Computed values

With r2SCAN meta-GGA, we obtain for monoclinic C1 Hf4 N2 (C2/m, monoclinic) a computed bandgap of 0.00 eV.
Calculations on hexagonal Al3 Fe1 Tm2 (P6_3/mmc, hexagonal) with r2SCAN meta-GGA (remark: 4f levels left out) yield a computed bandgap of 0.00 eV.
With TASK, we obtain for trigonal Ca1 O3 Ra2 (P-3m1, trigonal) a computed bandgap of 3.59 eV.
With HSE06 hybrid DFT, we obtain for rhombohedral Cd3 Cl8 Na2 (R-3m, rhombohedral) a computed bandgap of 5.03 eV.
Calculations on CoTe (P63/mmc) with r2SCAN meta-GGA yield a computed bandgap of 0.00 eV.
Calculations on hexagonal Al1 As1 O4 (P6_222, hexagonal) with DD-RSH-CAM with spin-orbit coupling yield a computed bandgap of 9.62 eV.
With DD-r2SCANH with spin-orbit coupling, we obtain for monoclinic CaI2·2H2O (C2/m, monoclinic) a computed bandgap of 6.48 eV.
Calculations on monoclinic C2 O4 Zn1 (P2_1/c, monoclinic) with DD-RSH-CAM with spin-orbit coupling yield a computed bandgap of 7.63 eV.
Calculations on orthorhombic Sc2 Sr1 Te4 (Pnma, orthorhombic) with r2SCAN meta-GGA yield a computed bandgap of 0.76 eV.
Calculations on trigonal Al4 In2 O9 (P-3c1, trigonal) with evGW0 yield a computed bandgap of 6.36 eV.
With GW (G0W0 from r2SCAN), we obtain for B3 BeTe (start: r²SCAN) a computed bandgap of 3.26 eV. Measurements on it find a band gap of 2.8 eV (indirect).
With DD-r2SCANH with spin-orbit coupling, we obtain for rhombohedral Mg3 Mo1 O6 (R-3, rhombohedral) a computed bandgap of 4.69 eV.
With r2SCAN meta-GGA, we obtain for CdIn2GeN4 (I-42m) a computed bandgap of 0.45 eV.
With HSE06 hybrid DFT, we obtain for monoclinic Ba1 N3 W1 (P2_1/c, monoclinic) a computed bandgap of 2.29 eV.
Calculations on Sc2OSe2 (C2/m) with r2SCAN meta-GGA yield a computed bandgap of 1.41 eV.
Calculations on orthorhombic Gd1 K1 Te6 Th1 (Imm2, orthorhombic) with HSE06 hybrid DFT yield a computed bandgap of 0.59 eV.